Relaxed structures from a DFT study of W on Si's site at the Lomer edge dislocation in Si (Fd-3m)

They can include metastable forms and reference structures, such as a clean host or a free molecule. Learned potentials proposed many of the starting structures, and made any amorphous part.

The defect in the dipole's cell (Si559W, charge -1, net moment 1 μB), relaxed in r2SCAN:
560
Lattice="19.118 -19.3038 -1.9265 19.1181 19.3038 1.9234 0 0 15.3992" pbc="T T T"
Si 12.051 -11.678 -0.096
Si 19.191 -17.24 0.003
Si 21.21 -15.86 0.001
Si 17.379 -15.836 0.004
Si 15.886 -11.664 0.005
Si 19.618 -11.733 -0.002
Si 23.464 -11.724 -0.001
Si 13.977 -10.369 -0.048
Si 25.445 -10.359 -0.001
Si 17.776 -10.306 0.001
Si 21.544 -10.338 -0.003
Si 8.273 -6.476 -0.011
Si 12.11 -6.477 -0.012
Si 15.815 -6.319 -0.012
Si 19.532 -6.183 -0.004
Si 23.402 -6.146 -0.005
Si 27.351 -6.019 0.002
Si 31.273 -6.023 0.005
Si 10.191 -5.239 -0.007
Si 6.491 -5.023 -0.006
Si 13.892 -5.025 -0.008
Si 17.57 -4.82 -0.007
Si 21.397 -4.792 -0.005
Si 25.296 -4.712 -0.007
Si 33.328 -4.717 0.004
Si 29.315 -4.56 0.009
Si 9.004 -1.241 -0.003
Si 11.387 -1.242 -0.003
Si 5.408 -0.762 0
Si 14.986 -0.76 -0.005
Si 1.536 -0.703 0.003
Si 18.865 -0.697 -0.007
Si 35.897 -0.655 0.007
Si 22.749 -0.633 -0.009
Si 26.717 -0.464 0.011
Si 31.967 -0.542 0.025
Si 29.289 4.049 1.848
Si 18.846 -18.586 1.928
Si 17.572 -14.477 1.927
Si 21.39 -14.488 1.925
Si 19.525 -13.1 1.925
Si 23.392 -13.127 1.924
Si 15.822 -12.981 1.928
Si 14.015 -9.054 1.88
Si 10.195 -9.022 1.906
Si 17.778 -8.973 1.923
Si 21.548 -8.944 1.921
Si 25.447 -8.923 1.925
Si 29.311 -8.916 1.926
Si 8.264 -7.754 1.911
Si 12.119 -7.751 1.913
Si 15.861 -7.651 1.902
Si 19.623 -7.551 1.921
Si 23.467 -7.555 1.919
Si 27.374 -7.471 1.926
Si 10.194 -3.995 1.92
Si 6.584 -3.723 1.921
Si 13.806 -3.723 1.918
Si 17.388 -3.464 1.92
Si 21.229 -3.416 1.916
Si 25.182 -3.316 1.918
Si 33.458 -3.329 1.936
Si 29.32 -3.11 1.943
Si 8.506 -2.478 1.921
Si 11.882 -2.479 1.921
Si 4.987 -2.098 1.924
Si 15.403 -2.098 1.919
Si 19.199 -2.05 1.919
Si 23.074 -1.998 1.914
Si 35.566 -2.01 1.932
Si 27.094 -1.879 1.928
Si 31.559 -1.89 1.95
Si 7.937 1.9 1.924
Si 12.452 1.899 1.923
Si 3.934 2.028 1.926
Si 16.456 2.027 1.922
Si 20.318 2.062 1.919
Si 24.099 2.113 1.93
Si 34.507 2.11 1.935
Si 10.194 3.116 1.925
Si 6.041 3.349 1.925
Si 14.347 3.347 1.924
Si 18.298 3.442 1.921
Si 22.118 3.48 1.921
Si 25.704 3.73 1.915
Si 32.918 3.739 1.931
Si 8.255 7.493 1.926
Si 12.131 7.492 1.926
Si 16.041 7.577 1.924
Si 19.881 7.576 1.923
Si 23.626 7.618 1.903
Si 27.411 7.698 1.875
Si 10.193 8.937 1.927
Si 14.059 8.943 1.927
Si 17.956 8.969 1.926
Si 21.735 8.985 1.914
Si 25.486 8.977 1.894
Si 29.313 8.994 1.907
Si 23.681 12.994 1.914
Si 19.972 13.118 1.922
Si 16.103 13.156 1.927
Si 18.108 14.51 1.926
Si 21.929 14.49 1.921
Si 27.635 2.502 1.991
Si 30.975 2.527 1.978
Si 15.888 -11.669 3.85
Si 19.623 -11.73 3.849
Si 23.465 -11.723 3.85
Si 12.12 -11.55 3.834
Si 10.189 -10.287 3.839
Si 14.038 -10.289 3.839
Si 17.778 -10.309 3.849
Si 21.547 -10.335 3.848
Si 8.275 -6.484 3.842
Si 12.115 -6.479 3.842
Si 15.801 -6.343 3.843
Si 19.53 -6.184 3.845
Si 23.396 -6.154 3.844
Si 10.193 -5.245 3.844
Si 6.495 -5.028 3.845
Si 13.893 -5.026 3.844
Si 17.557 -4.836 3.843
Si 21.394 -4.792 3.842
Si 25.289 -4.725 3.841
Si 9.002 -1.243 3.846
Si 11.385 -1.244 3.846
Si 5.409 -0.763 3.849
Si 14.978 -0.764 3.846
Si 18.849 -0.707 3.845
Si 22.727 -0.658 3.846
Si 7.545 0.547 3.849
Si 12.842 0.546 3.847
Si 16.785 0.671 3.847
Si 20.659 0.716 3.844
Si 24.533 0.775 3.847
Si 10.193 4.579 3.85
Si 14.219 4.747 3.849
Si 18.113 4.815 3.846
Si 21.924 4.832 3.846
Si 25.605 5.036 3.833
Si 29.307 5.237 3.809
Si 16.111 6.175 3.849
Si 19.972 6.21 3.849
Si 23.679 6.322 3.839
Si 27.394 6.478 3.834
Si 31.217 6.476 3.832
Si 21.725 10.327 3.837
Si 25.466 10.278 3.818
Si 17.951 10.363 3.85
Si 19.88 11.75 3.845
Si 23.624 11.674 3.834
Si 22.118 15.844 3.849
Si 19.192 -17.241 3.853
Si 21.211 -15.859 3.85
Si 17.381 -15.835 3.852
Si 25.446 -10.358 3.851
Si 27.35 -6.025 3.853
Si 31.276 -6.029 3.859
Si 33.334 -4.727 3.862
Si 29.316 -4.569 3.861
Si 1.537 -0.703 3.852
Si 35.898 -0.656 3.856
Si 26.665 -0.544 3.851
Si 31.956 -0.531 3.866
Si 3.602 0.673 3.851
Si 34.089 0.775 3.858
Si 28.125 1.236 3.856
Si 30.497 1.254 3.877
Si 6.167 4.748 3.85
Si 33.011 5.039 3.852
Si 8.23 6.044 3.851
Si 12.156 6.043 3.851
Si 14.057 10.379 3.853
Si 12.132 11.831 3.856
Si 16.033 11.751 3.853
Si 18.289 15.877 3.854
Si 20.309 17.255 3.851
Si 27.615 2.484 5.737
Si 29.3 3.998 5.736
Si 18.843 -18.585 5.778
Si 17.569 -14.476 5.775
Si 21.388 -14.488 5.775
Si 19.523 -13.099 5.774
Si 23.391 -13.127 5.775
Si 15.817 -12.983 5.773
Si 14.016 -9.052 5.799
Si 10.195 -9.02 5.772
Si 17.778 -8.972 5.773
Si 21.547 -8.944 5.774
Si 25.446 -8.922 5.777
Si 29.311 -8.915 5.779
Si 8.264 -7.753 5.773
Si 12.12 -7.75 5.772
Si 15.862 -7.649 5.785
Si 23.466 -7.555 5.774
Si 19.623 -7.548 5.772
Si 27.374 -7.47 5.78
Si 10.192 -3.996 5.769
Si 6.583 -3.724 5.771
Si 13.802 -3.725 5.771
Si 17.38 -3.469 5.768
Si 21.213 -3.428 5.771
Si 25.157 -3.338 5.771
Si 33.454 -3.324 5.787
Si 29.308 -3.1 5.782
Si 8.505 -2.478 5.77
Si 11.88 -2.48 5.771
Si 4.986 -2.099 5.774
Si 15.398 -2.1 5.771
Si 19.189 -2.056 5.769
Si 23.053 -2.013 5.77
Si 35.564 -2.008 5.782
Si 27.046 -1.893 5.772
Si 31.559 -1.877 5.794
Si 7.936 1.9 5.774
Si 12.449 1.899 5.773
Si 3.933 2.028 5.776
Si 16.451 2.027 5.771
Si 20.309 2.06 5.769
Si 24.106 2.111 5.767
Si 34.509 2.112 5.781
Si 30.993 2.492 5.797
Si 10.192 3.116 5.775
Si 6.041 3.349 5.775
Si 14.343 3.348 5.774
Si 18.291 3.444 5.771
Si 22.115 3.472 5.769
Si 25.698 3.737 5.758
Si 32.915 3.738 5.776
Si 8.255 7.493 5.777
Si 12.129 7.493 5.777
Si 16.036 7.579 5.775
Si 19.871 7.581 5.772
Si 23.605 7.639 5.76
Si 27.373 7.757 5.755
Si 10.192 8.938 5.778
Si 14.057 8.944 5.778
Si 17.948 8.975 5.777
Si 21.718 8.999 5.767
Si 25.453 9.021 5.76
Si 23.689 12.983 5.767
Si 19.977 13.114 5.774
Si 16.107 13.15 5.782
Si 18.113 14.505 5.779
Si 21.935 14.483 5.772
Si 28.127 1.234 7.617
Si 29.299 5.256 7.649
Si 19.183 -17.239 7.702
Si 21.205 -15.86 7.7
Si 17.371 -15.833 7.7
Si 15.883 -11.668 7.696
Si 19.617 -11.732 7.7
Si 23.463 -11.724 7.7
Si 13.978 -10.365 7.728
Si 25.444 -10.359 7.701
Si 17.773 -10.307 7.697
Si 21.543 -10.336 7.7
Si 8.272 -6.476 7.698
Si 12.109 -6.478 7.699
Si 15.814 -6.319 7.702
Si 19.53 -6.183 7.7
Si 23.396 -6.153 7.701
Si 27.35 -6.019 7.705
Si 31.271 -6.02 7.706
Si 10.191 -5.239 7.697
Si 6.491 -5.023 7.698
Si 13.891 -5.025 7.699
Si 17.568 -4.819 7.7
Si 21.394 -4.791 7.702
Si 25.288 -4.723 7.704
Si 33.318 -4.699 7.727
Si 29.315 -4.556 7.71
Si 9.001 -1.243 7.695
Si 11.384 -1.244 7.695
Si 5.407 -0.762 7.699
Si 14.977 -0.763 7.696
Si 1.534 -0.703 7.702
Si 18.847 -0.708 7.695
Si 22.724 -0.657 7.694
Si 35.893 -0.652 7.705
Si 26.659 -0.538 7.687
Si 31.948 -0.517 7.719
Si 7.543 0.547 7.698
Si 12.841 0.547 7.697
Si 3.6 0.673 7.7
Si 16.784 0.672 7.696
Si 20.656 0.716 7.694
Si 24.528 0.778 7.689
Si 34.085 0.781 7.708
Si 30.496 1.272 7.73
Si 10.192 4.579 7.7
Si 6.165 4.748 7.7
Si 14.217 4.747 7.699
Si 18.111 4.815 7.697
Si 21.92 4.833 7.69
Si 25.595 5.048 7.676
Si 33.004 5.039 7.698
Si 8.229 6.044 7.701
Si 12.155 6.043 7.701
Si 16.11 6.175 7.7
Si 19.97 6.211 7.694
Si 23.67 6.33 7.683
Si 27.384 6.489 7.678
Si 31.216 6.482 7.684
Si 21.725 10.326 7.699
Si 25.464 10.28 7.703
Si 14.058 10.378 7.706
Si 17.948 10.366 7.705
Si 19.879 11.75 7.702
Si 23.622 11.676 7.699
Si 12.133 11.829 7.71
Si 16.029 11.757 7.713
Si 22.117 15.844 7.697
Si 18.287 15.878 7.704
Si 20.308 17.254 7.7
Si 12.051 -11.669 7.765
Si 27.617 2.541 9.438
Si 18.828 -18.581 9.628
Si 17.557 -14.478 9.625
Si 21.383 -14.488 9.625
Si 19.515 -13.101 9.625
Si 23.388 -13.128 9.624
Si 15.811 -12.974 9.618
Si 10.187 -9.032 9.626
Si 14.022 -9.043 9.627
Si 17.777 -8.976 9.624
Si 21.548 -8.944 9.625
Si 25.447 -8.922 9.626
Si 29.31 -8.914 9.627
Si 8.263 -7.755 9.621
Si 12.113 -7.758 9.623
Si 15.867 -7.644 9.623
Si 19.622 -7.553 9.624
Si 23.467 -7.555 9.627
Si 27.374 -7.469 9.628
Si 10.192 -3.991 9.621
Si 6.581 -3.719 9.622
Si 13.804 -3.719 9.622
Si 17.389 -3.457 9.624
Si 21.226 -3.415 9.627
Si 25.176 -3.314 9.625
Si 29.313 -3.084 9.63
Si 8.504 -2.474 9.621
Si 11.881 -2.475 9.622
Si 4.983 -2.096 9.624
Si 15.402 -2.095 9.623
Si 19.199 -2.044 9.626
Si 23.069 -1.994 9.628
Si 35.556 -2 9.635
Si 27.08 -1.871 9.616
Si 7.934 1.9 9.624
Si 12.45 1.899 9.623
Si 3.929 2.028 9.625
Si 16.453 2.027 9.622
Si 20.312 2.063 9.619
Si 24.088 2.116 9.605
Si 34.494 2.119 9.63
Si 30.942 2.547 9.645
Si 10.192 3.116 9.625
Si 6.038 3.349 9.625
Si 14.345 3.348 9.624
Si 18.294 3.444 9.622
Si 22.11 3.483 9.616
Si 25.68 3.746 9.593
Si 32.897 3.74 9.623
Si 29.273 4.084 9.606
Si 8.254 7.493 9.627
Si 12.131 7.492 9.627
Si 16.04 7.576 9.627
Si 19.879 7.577 9.62
Si 23.622 7.62 9.623
Si 27.404 7.713 9.635
Si 10.193 8.937 9.629
Si 14.06 8.942 9.63
Si 17.954 8.97 9.625
Si 21.732 8.987 9.622
Si 25.479 8.986 9.628
Si 29.312 8.999 9.619
Si 23.681 12.993 9.623
Si 19.97 13.119 9.627
Si 16.095 13.167 9.641
Si 18.107 14.512 9.632
Si 21.928 14.49 9.625
Si 33.429 -3.281 9.66
Si 31.528 -1.802 9.682
Si 28.093 1.393 11.373
Si 21.206 -15.859 11.55
Si 12.078 -11.65 11.538
Si 15.882 -11.671 11.548
Si 19.617 -11.733 11.549
Si 23.463 -11.724 11.549
Si 25.445 -10.359 11.55
Si 13.993 -10.347 11.542
Si 17.772 -10.312 11.548
Si 21.543 -10.338 11.549
Si 8.272 -6.476 11.544
Si 12.11 -6.476 11.543
Si 15.814 -6.321 11.545
Si 19.532 -6.183 11.547
Si 23.402 -6.145 11.55
Si 10.191 -5.238 11.545
Si 6.491 -5.023 11.546
Si 13.892 -5.025 11.545
Si 17.568 -4.821 11.546
Si 21.397 -4.791 11.548
Si 9.001 -1.239 11.546
Si 11.385 -1.239 11.547
Si 5.403 -0.76 11.549
Si 14.983 -0.759 11.548
Si 26.67 -0.471 11.532
Si 7.542 0.549 11.549
Si 12.846 0.548 11.548
Si 16.793 0.675 11.547
Si 24.544 0.803 11.533
Si 10.194 4.579 11.55
Si 14.223 4.746 11.55
Si 18.122 4.814 11.55
Si 21.927 4.837 11.544
Si 25.629 5.019 11.539
Si 32.988 5.065 11.53
Si 19.977 6.211 11.543
Si 23.696 6.3 11.545
Si 27.459 6.399 11.539
Si 21.724 10.325 11.546
Si 25.462 10.28 11.546
Si 19.879 11.748 11.55
Si 23.62 11.675 11.545
Si 22.112 15.849 11.549
Si 19.185 -17.24 11.552
Si 17.374 -15.834 11.551
Si 27.352 -6.016 11.552
Si 31.272 -6.018 11.554
Si 25.296 -4.71 11.551
Si 33.329 -4.716 11.559
Si 29.314 -4.552 11.553
Si 1.524 -0.698 11.552
Si 18.86 -0.694 11.551
Si 22.732 -0.632 11.552
Si 35.867 -0.642 11.556
Si 31.857 -0.4 11.636
Si 3.594 0.674 11.55
Si 20.673 0.727 11.55
Si 34.053 0.796 11.559
Si 6.164 4.748 11.55
Si 8.229 6.043 11.551
Si 12.158 6.042 11.552
Si 16.116 6.172 11.552
Si 31.038 6.283 11.604
Si 14.056 10.381 11.553
Si 17.951 10.361 11.551
Si 12.13 11.834 11.556
Si 16.033 11.75 11.556
Si 18.279 15.884 11.556
Si 20.303 17.258 11.551
Si 30.407 1.474 11.666
Si 29.168 4.866 11.785
W 28.687 2.89 13.362
Si 18.844 -18.585 13.479
Si 17.56 -14.479 13.477
Si 21.385 -14.488 13.475
Si 19.517 -13.102 13.474
Si 23.389 -13.128 13.474
Si 15.821 -12.967 13.484
Si 10.188 -9.032 13.456
Si 14.022 -9.042 13.456
Si 17.777 -8.976 13.471
Si 21.548 -8.944 13.472
Si 25.447 -8.921 13.474
Si 29.311 -8.914 13.476
Si 8.263 -7.756 13.465
Si 12.113 -7.758 13.464
Si 15.868 -7.643 13.466
Si 19.622 -7.552 13.471
Si 23.468 -7.554 13.472
Si 27.375 -7.468 13.476
Si 10.193 -3.99 13.469
Si 6.582 -3.719 13.47
Si 13.805 -3.72 13.469
Si 17.391 -3.458 13.469
Si 21.228 -3.417 13.471
Si 25.186 -3.301 13.471
Si 33.449 -3.311 13.478
Si 29.314 -3.097 13.485
Si 8.505 -2.474 13.47
Si 11.882 -2.476 13.47
Si 4.984 -2.095 13.473
Si 15.403 -2.097 13.47
Si 19.202 -2.048 13.47
Si 23.068 -1.995 13.471
Si 35.559 -2.003 13.479
Si 31.547 -1.862 13.494
Si 27.09 -1.84 13.474
Si 26.813 1.368 13.46
Si 7.938 1.9 13.474
Si 12.465 1.901 13.473
Si 3.931 2.028 13.475
Si 16.494 2.033 13.472
Si 20.416 2.086 13.472
Si 34.506 2.1 13.484
Si 24.366 2.188 13.473
Si 10.199 3.117 13.474
Si 6.04 3.349 13.475
Si 14.367 3.348 13.474
Si 18.352 3.443 13.472
Si 22.24 3.516 13.469
Si 26.173 3.789 13.456
Si 33.006 3.815 13.48
Si 8.255 7.493 13.476
Si 12.13 7.492 13.476
Si 16.038 7.578 13.475
Si 19.878 7.573 13.472
Si 23.617 7.62 13.463
Si 27.378 7.685 13.461
Si 10.193 8.937 13.477
Si 14.058 8.944 13.477
Si 17.954 8.968 13.475
Si 21.728 8.986 13.468
Si 25.475 8.985 13.464
Si 29.298 8.972 13.464
Si 23.682 12.992 13.469
Si 19.972 13.117 13.474
Si 16.103 13.156 13.48
Si 18.109 14.509 13.478
Si 21.929 14.489 13.473
Si 31.043 2.708 13.679
Si 29.183 4.831 15.054
Si 31.039 6.269 15.308
Si 7.545 0.548 15.399
Si 12.847 0.547 15.397
Si 3.601 0.673 15.401
Si 16.797 0.673 15.396
Si 20.682 0.723 15.391
Si 24.57 0.796 15.408
Si 34.087 0.775 15.412
Si 30.556 1.284 15.447
Si 10.195 4.579 15.4
Si 6.165 4.748 15.4
Si 14.224 4.747 15.398
Si 18.124 4.814 15.395
Si 21.932 4.837 15.393
Si 25.633 5.013 15.376
Si 33.003 5.072 15.425
Si 8.23 6.043 15.4
Si 12.159 6.042 15.4
Si 16.117 6.172 15.398
Si 19.98 6.21 15.4
Si 23.702 6.299 15.379
Si 27.477 6.376 15.367
Si 21.724 10.324 15.392
Si 25.462 10.28 15.382
Si 14.056 10.381 15.402
Si 17.952 10.36 15.4
Si 16.034 11.75 15.403
Si 19.879 11.748 15.398
Si 23.62 11.675 15.391
Si 12.13 11.834 15.404
Si 22.114 15.849 15.396
Si 18.283 15.883 15.401
Si 20.304 17.258 15.399
Si 28.212 1.362 15.461
